Relaxed structures from a DFT study of interstitial H at the perfect screw dislocation in InP (F-43m)

They can include metastable forms and reference structures, such as a clean host or a free molecule. Learned potentials proposed many of the starting structures, and made any amorphous part.

The defect in the dipole's cell (HIn288P288, charge -1), relaxed in r2SCAN:
577
Lattice="22.1075 -20.4519 2.0873 21.4886 20.4519 -2.0897 0 0 16.707" pbc="T T T"
In 31.32 10.639 -1.013
P 14.399 9.723 -0.811
P 28.895 9.844 -0.79
In 14.393 7.168 -0.713
P 26.496 6.421 -0.601
P 21.651 9.802 -0.571
In 16.806 10.591 -0.641
In 24.06 10.676 -0.612
P 16.807 13.146 -0.61
In 26.46 14.114 -0.636
P 19.253 6.371 -0.548
In 21.66 7.245 -0.525
P 24.053 13.235 -0.539
In 19.208 14.024 -0.51
In 19.282 3.819 -0.39
P 19.187 16.577 -0.349
In 21.583 17.464 -0.322
In 35.118 0.31 0.045
In 42.364 0.416 0.028
P 21.495 20.01 -0.021
In 6.022 0.501 0.109
P 26.751 -3.799 0.397
In 14.697 -3.079 0.409
P 5.918 3.039 0.416
In 29.163 -2.909 0.48
In 31.279 0.51 0.457
In 37.414 3.756 0.48
P 12.345 -4.05 0.739
P 35.03 2.852 0.713
In 8.326 3.851 0.677
P 31.637 -7.204 0.844
In 12.283 -6.568 0.823
P 8.33 6.417 0.778
In 32.553 7.222 0.932
P 10.753 9.776 1.006
P 32.55 9.79 1.039
In 10.748 7.213 1.124
P 9.836 -7.252 1.19
In 34.041 -6.371 1.234
In 13.18 10.577 1.244
P 34.013 -3.802 1.329
P 30.11 6.51 1.269
In 27.69 10.709 1.323
P 13.231 2.886 1.373
In 30.133 3.972 1.351
P 15.621 6.328 1.407
P 27.694 13.272 1.416
P 11.149 -0.616 1.519
In 18.029 7.197 1.524
In 25.283 7.279 1.486
P 18.024 9.754 1.46
P 25.279 9.84 1.465
In 20.431 10.629 1.519
In 15.592 13.987 1.473
P 4.945 -3.78 1.645
In 7.342 -2.875 1.566
P 27.744 3.019 1.643
In 15.63 3.772 1.574
P 22.874 6.405 1.569
P 20.424 13.185 1.573
In 22.827 14.063 1.569
In 36.436 -3.05 1.658
P 20.491 2.964 1.729
In 22.893 3.847 1.72
P 22.797 16.616 1.744
In 13.458 0.378 1.998
In 20.582 0.418 2.04
In 27.696 0.451 1.972
P 18.191 -0.471 2.1
P 36.353 -0.512 2.107
P 25.318 -0.417 2.058
In 38.747 0.389 2.13
In 2.382 0.459 2.085
P 7.24 -0.354 2.172
P 20.807 -17.486 2.413
In 23.205 -16.598 2.416
P 23.098 -3.838 2.381
In 18.28 -3.02 2.377
In 25.501 -2.95 2.432
P 15.882 -3.897 2.523
P 38.667 2.929 2.527
In 4.718 3.879 2.523
P 23.183 -14.043 2.567
In 18.331 -13.259 2.614
In 25.59 -13.172 2.643
In 20.737 -9.824 2.614
P 20.728 -7.267 2.556
In 23.135 -6.39 2.56
P 15.925 -14.129 2.728
P 18.329 -10.698 2.672
P 25.593 -10.612 2.667
P 28.009 -7.172 2.712
In 15.892 -6.453 2.666
P 30.46 -3.735 2.687
In 11.037 -3.021 2.698
In 28.001 -9.73 2.807
P 9.553 3.123 2.836
In 13.484 -9.861 2.893
P 13.488 -7.305 2.926
In 30.431 -6.308 2.888
In 33.788 3.796 2.871
P 33.781 6.364 2.979
In 9.486 0.588 3.088
In 31.33 10.672 3.163
P 35.298 -7.325 3.293
In 8.627 -6.33 3.322
In 31.212 0.66 3.28
P 11.986 6.34 3.263
In 11.989 3.771 3.387
In 28.891 7.323 3.384
P 14.397 9.733 3.368
P 28.9 9.878 3.396
P 8.663 -3.755 3.519
In 32.845 -2.989 3.483
P 31.343 3.199 3.45
In 14.401 7.178 3.467
In 16.807 10.592 3.538
In 26.458 14.103 3.536
P 19.244 6.353 3.632
P 26.489 6.445 3.574
P 21.647 9.792 3.607
In 24.056 10.667 3.567
P 16.807 13.147 3.57
P 24.051 13.225 3.638
P 37.701 -3.915 3.709
P 16.852 2.916 3.714
In 26.507 3.886 3.701
In 21.652 7.234 3.652
In 19.21 14.025 3.669
In 40.09 -3.024 3.845
In 3.706 -2.947 3.779
P 24.104 3.009 3.825
In 19.262 3.796 3.793
P 19.189 16.578 3.835
In 21.583 17.469 3.862
P 40.032 -0.477 4.149
P 21.775 -0.448 4.145
P 28.972 -0.346 4.088
In 16.892 0.379 4.128
In 24.143 0.461 4.117
P 14.453 -0.49 4.245
P 3.54 -0.413 4.162
In 42.411 0.419 4.183
In 5.91 0.458 4.247
P 21.49 20.014 4.174
In 35.257 0.382 4.277
In 21.888 -2.992 4.448
P 24.426 -17.448 4.486
In 19.58 -16.646 4.529
P 19.491 -3.878 4.476
In 19.518 -6.43 4.641
P 26.736 -3.782 4.571
In 14.633 -3.035 4.585
In 29.136 -2.867 4.645
P 5.944 3.019 4.595
P 19.557 -14.088 4.687
P 26.803 -14.019 4.737
In 21.963 -13.21 4.662
P 21.957 -10.652 4.705
In 24.367 -9.777 4.742
P 17.115 -7.303 4.739
P 24.36 -7.219 4.669
P 32.932 -0.598 4.717
In 37.432 3.775 4.665
In 14.711 -13.278 4.85
In 17.119 -9.859 4.775
In 26.77 -6.339 4.765
In 29.211 -13.167 4.92
P 14.715 -10.723 4.938
P 29.212 -10.613 4.911
P 12.193 -3.777 4.889
P 35.034 2.896 4.876
In 8.326 3.963 4.898
P 31.641 -7.249 5.017
In 12.23 -6.371 4.992
P 8.316 6.494 4.969
In 31.635 -9.806 5.14
In 32.538 7.227 5.109
P 10.756 9.78 5.185
P 32.545 9.793 5.212
In 10.756 7.222 5.298
P 9.832 -7.21 5.371
In 34.088 -6.557 5.38
P 34.151 -4.037 5.439
In 13.185 10.563 5.443
P 30.101 6.492 5.454
In 27.676 10.715 5.507
P 13.213 2.824 5.587
In 30.085 3.941 5.551
P 15.611 6.308 5.59
P 18.022 9.747 5.638
P 25.272 9.835 5.647
P 27.675 13.269 5.602
In 7.365 -2.92 5.718
In 18.022 7.187 5.703
In 25.276 7.275 5.672
In 20.431 10.626 5.697
In 15.595 13.982 5.658
In 22.834 14.066 5.746
P 4.952 -3.796 5.817
In 36.503 -3.081 5.811
P 27.694 3.052 5.808
In 15.616 3.744 5.767
P 22.869 6.406 5.75
P 20.428 13.185 5.752
P 20.494 2.964 5.907
In 22.896 3.851 5.901
P 22.811 16.622 5.92
In 9.461 0.552 6.04
In 27.713 0.503 6.097
P 18.184 -0.483 6.202
P 36.559 -0.547 6.226
P 25.334 -0.4 6.224
In 20.566 0.416 6.191
P 7.122 -0.413 6.301
In 38.892 0.392 6.287
In 2.387 0.457 6.301
In 13.354 0.343 6.433
In 18.265 -3.027 6.539
P 20.812 -17.488 6.589
In 23.208 -16.605 6.59
P 23.101 -3.833 6.567
In 25.501 -2.935 6.614
P 23.185 -14.049 6.742
P 20.729 -7.263 6.74
In 23.136 -6.387 6.741
P 15.869 -3.911 6.657
P 38.686 2.921 6.698
In 4.716 3.877 6.675
In 18.335 -13.251 6.794
In 25.591 -13.176 6.821
P 25.583 -10.621 6.842
In 20.739 -9.82 6.795
In 15.889 -6.465 6.826
P 30.406 -3.811 6.817
P 15.928 -14.116 6.916
P 18.331 -10.692 6.857
P 27.988 -7.209 6.88
In 13.479 -9.862 7.03
In 27.997 -9.765 6.977
P 13.476 -7.304 7.023
P 32.931 -0.609 6.981
P 9.543 2.987 6.967
In 33.73 3.776 7.044
In 30.408 -6.368 7.051
In 11.042 -3.128 7.131
P 33.762 6.349 7.149
In 31.32 10.651 7.345
In 32.835 -3.14 7.396
P 11.97 6.338 7.438
P 35.305 -7.345 7.507
In 8.606 -6.349 7.515
In 11.941 3.774 7.541
P 11.149 -0.612 7.612
P 31.306 3.055 7.573
In 14.394 7.164 7.648
In 28.878 7.33 7.553
P 14.398 9.719 7.558
P 28.889 9.877 7.573
P 8.613 -3.79 7.734
In 16.806 10.586 7.716
In 24.061 10.677 7.748
In 26.461 14.113 7.725
P 19.254 6.371 7.812
P 26.486 6.437 7.758
In 21.661 7.245 7.836
P 21.652 9.802 7.789
P 16.807 13.141 7.753
P 24.053 13.235 7.821
In 19.209 14.021 7.848
P 37.697 -3.92 7.907
P 16.887 2.93 7.899
In 26.508 3.877 7.913
In 40.086 -3.031 8.03
In 3.722 -2.935 7.952
P 24.102 3.005 8.01
In 19.284 3.819 7.972
P 19.189 16.573 8.016
In 21.584 17.462 8.037
P 28.826 -0.449 8.202
In 35.139 0.327 8.192
P 3.628 -0.397 8.349
P 21.747 -0.439 8.324
In 17.099 0.402 8.307
In 24.136 0.456 8.287
P 21.497 20.007 8.344
P 14.768 -0.535 8.399
P 40.026 -0.488 8.366
In 42.396 0.417 8.382
In 31.136 0.604 8.361
In 6.026 0.5 8.465
In 21.875 -2.985 8.626
P 24.422 -17.447 8.666
In 19.59 -16.64 8.708
P 19.472 -3.869 8.651
P 26.726 -3.813 8.742
In 21.966 -13.213 8.837
P 24.352 -7.232 8.846
In 19.506 -6.425 8.819
In 14.699 -3.076 8.766
In 29.138 -2.942 8.815
P 5.92 3.038 8.773
In 37.398 3.736 8.823
P 19.561 -14.086 8.863
P 26.805 -14.019 8.916
P 21.957 -10.657 8.882
In 24.365 -9.787 8.921
P 17.097 -7.294 8.919
In 26.762 -6.364 8.938
In 14.691 -13.265 9.029
In 17.104 -9.855 8.955
P 34.993 2.823 9.006
In 8.328 3.851 9.032
In 29.207 -13.15 9.131
P 14.687 -10.697 9.114
P 29.212 -10.599 9.1
P 12.347 -4.046 9.094
P 8.331 6.417 9.134
P 31.636 -7.241 9.191
In 12.286 -6.564 9.179
In 31.641 -9.801 9.321
In 32.554 7.228 9.291
P 10.751 9.778 9.366
P 32.551 9.793 9.395
P 9.838 -7.242 9.546
In 34.06 -6.457 9.535
P 34.076 -3.898 9.539
In 10.749 7.215 9.481
P 30.109 6.516 9.613
In 13.173 10.596 9.606
P 13.231 2.889 9.73
In 30.131 3.983 9.691
In 27.69 10.71 9.697
P 15.618 6.334 9.771
P 18.021 9.757 9.821
P 25.279 9.842 9.826
P 27.695 13.273 9.779
In 15.577 14.002 9.821
In 7.343 -2.875 9.923
P 11.149 -0.613 9.874
In 15.629 3.777 9.934
P 22.876 6.405 9.931
In 18.028 7.2 9.883
In 25.284 7.282 9.854
In 20.428 10.631 9.877
P 20.419 13.187 9.935
In 22.823 14.063 9.927
P 4.945 -3.78 10.005
In 36.465 -3.029 9.974
P 27.751 3.009 9.978
P 20.497 2.963 10.092
In 22.899 3.848 10.089
P 22.792 16.616 10.106
P 36.32 -0.491 10.337
In 27.697 0.434 10.301
P 25.319 -0.422 10.406
In 13.458 0.381 10.355
In 20.588 0.419 10.418
In 38.731 0.377 10.431
In 2.383 0.457 10.445
P 18.196 -0.47 10.465
P 7.24 -0.354 10.531
P 23.1 -3.84 10.737
In 18.282 -3.02 10.737
P 20.81 -17.488 10.771
In 23.207 -16.6 10.773
In 25.506 -2.955 10.793
P 23.18 -14.046 10.922
P 20.726 -7.271 10.91
In 23.133 -6.392 10.916
P 15.883 -3.897 10.88
P 38.646 2.915 10.873
In 4.718 3.88 10.878
In 18.322 -13.269 10.967
In 25.586 -13.179 10.998
P 18.325 -10.706 11.026
P 25.583 -10.621 11.022
In 20.733 -9.829 10.969
In 15.893 -6.452 11.022
P 30.425 -3.807 10.999
P 15.913 -14.145 11.076
P 27.987 -7.198 11.061
In 11.038 -3.019 11.054
In 13.486 -9.861 11.249
In 27.991 -9.75 11.16
In 30.409 -6.363 11.232
In 31.2 0.654 11.175
P 9.554 3.126 11.192
In 33.787 3.761 11.211
P 13.489 -7.305 11.281
P 33.781 6.336 11.323
In 9.487 0.59 11.444
In 31.331 10.662 11.524
In 32.861 -3.179 11.63
P 11.985 6.347 11.621
P 35.277 -7.302 11.66
In 8.628 -6.33 11.681
P 31.354 3.128 11.745
In 11.989 3.777 11.743
P 14.385 9.759 11.734
In 14.395 7.198 11.826
In 28.911 7.287 11.759
P 28.907 9.85 11.758
P 8.665 -3.755 11.875
P 26.501 6.43 11.931
In 16.799 10.609 11.892
In 24.055 10.667 11.926
P 16.788 13.165 11.925
In 26.457 14.103 11.895
P 19.244 6.354 11.987
In 21.651 7.235 12.01
P 21.647 9.793 11.963
P 24.05 13.225 11.994
In 19.195 14.035 12.024
P 37.67 -3.897 12.06
In 3.702 -2.947 12.138
P 16.854 2.915 12.07
In 26.538 3.869 12.056
In 40.067 -3.018 12.197
P 33.02 -0.721 12.182
P 24.129 3.001 12.184
In 19.263 3.797 12.15
P 19.164 16.59 12.194
In 21.563 17.472 12.217
P 29.077 -0.349 12.36
P 39.988 -0.47 12.487
P 3.537 -0.413 12.523
P 21.816 -0.443 12.511
In 16.891 0.379 12.487
In 42.377 0.416 12.532
In 24.2 0.454 12.499
P 21.465 20.018 12.526
P 14.452 -0.491 12.601
In 35.267 0.364 12.596
In 5.908 0.459 12.605
P 24.426 -17.449 12.842
P 19.5 -3.877 12.832
In 21.899 -2.99 12.808
In 19.562 -16.653 12.88
P 26.771 -3.773 12.917
In 14.633 -3.037 12.941
P 19.55 -14.093 13.04
In 21.957 -13.212 13.017
P 24.366 -7.215 13.022
In 19.52 -6.431 12.997
In 29.191 -2.868 12.989
P 5.945 3.021 12.951
In 37.408 3.758 13.023
P 26.804 -14.018 13.092
P 21.956 -10.653 13.059
In 17.118 -9.864 13.13
In 24.367 -9.775 13.097
P 17.117 -7.307 13.094
In 26.779 -6.331 13.12
In 14.707 -13.291 13.204
P 12.193 -3.781 13.243
P 35.011 2.869 13.229
In 29.212 -13.163 13.276
P 14.713 -10.733 13.291
P 29.213 -10.609 13.266
In 12.23 -6.376 13.348
In 8.327 3.968 13.253
P 8.318 6.5 13.324
P 31.637 -7.235 13.374
In 31.634 -9.791 13.498
H 32.591 -0.765 13.544
In 32.549 7.193 13.469
P 10.753 9.799 13.544
P 32.547 9.766 13.566
P 9.833 -7.219 13.728
In 34.072 -6.48 13.748
In 10.756 7.237 13.654
P 34.068 -3.955 13.801
P 30.132 6.393 13.806
In 13.171 10.615 13.805
P 13.212 2.825 13.94
In 30.154 3.812 13.947
P 15.61 6.311 13.938
In 27.681 10.702 13.861
In 25.283 7.265 14.025
P 18.019 9.753 13.986
P 25.275 9.826 13.999
In 20.427 10.632 14.048
P 27.676 13.258 13.954
In 15.576 14.005 14.016
In 7.365 -2.921 14.073
In 15.613 3.747 14.117
P 22.873 6.402 14.102
In 18.019 7.193 14.054
P 20.423 13.19 14.1
In 22.829 14.07 14.097
P 4.952 -3.796 14.173
In 36.448 -3.051 14.155
P 27.729 3.029 14.165
P 20.502 2.962 14.258
In 22.906 3.847 14.251
P 22.806 16.626 14.268
In 9.46 0.553 14.395
In 20.578 0.414 14.544
In 27.885 0.489 14.459
P 18.194 -0.485 14.554
P 36.473 -0.53 14.626
P 25.458 -0.392 14.586
In 38.822 0.371 14.634
P 7.122 -0.414 14.656
In 2.367 0.458 14.654
In 13.349 0.342 14.785
P 20.799 -17.489 14.939
In 23.198 -16.605 14.942
P 23.127 -3.825 14.921
In 18.268 -3.029 14.892
P 15.871 -3.914 15.01
In 25.535 -2.932 14.967
In 4.713 3.88 15.027
P 23.184 -14.048 15.094
In 18.328 -13.257 15.149
In 20.739 -9.82 15.15
P 20.736 -7.261 15.094
In 23.145 -6.381 15.095
P 38.672 2.913 15.054
In 25.591 -13.17 15.174
P 18.331 -10.695 15.212
P 25.59 -10.613 15.196
P 28.006 -7.187 15.234
In 15.888 -6.469 15.179
P 30.45 -3.751 15.187
P 15.921 -14.128 15.27
In 28.003 -9.746 15.33
P 9.543 2.988 15.32
In 13.477 -9.874 15.385
P 13.476 -7.314 15.376
In 30.423 -6.309 15.403
In 33.722 3.719 15.449
In 11.04 -3.131 15.484
P 33.766 6.311 15.512
P 33.005 -0.46 15.706
In 32.862 -2.949 15.836
P 11.971 6.34 15.789
P 35.271 -7.282 15.889
In 8.605 -6.354 15.868
In 11.941 3.776 15.893
In 28.901 7.288 15.89
P 11.147 -0.614 15.964
P 31.33 2.938 16.027
P 8.613 -3.795 16.086
P 16.886 2.927 16.245
P 37.653 -3.897 16.262
In 3.717 -2.932 16.303
In 26.524 3.86 16.264
In 40.05 -3.02 16.39
P 24.112 2.999 16.358
In 24.179 0.448 16.62
P 14.765 -0.538 16.748
P 39.983 -0.476 16.727
P 3.623 -0.394 16.696
P 21.777 -0.437 16.667
P 28.942 -0.403 16.653
In 17.096 0.4 16.651
P 24.418 -17.444 17.017
P 19.479 -3.867 17.002
In 21.883 -2.983 16.973
In 19.575 -16.645 17.059
P 19.56 -14.089 17.216
In 21.964 -13.212 17.189
P 21.961 -10.655 17.235
P 24.365 -7.225 17.2
In 19.507 -6.424 17.171
P 26.807 -14.014 17.268
In 17.101 -9.858 17.308
In 24.37 -9.78 17.274
P 17.098 -7.296 17.272
In 26.775 -6.35 17.293
In 14.685 -13.277 17.386
In 29.209 -13.139 17.484
P 14.686 -10.706 17.468
P 29.216 -10.585 17.454
In 31.642 -9.769 17.678
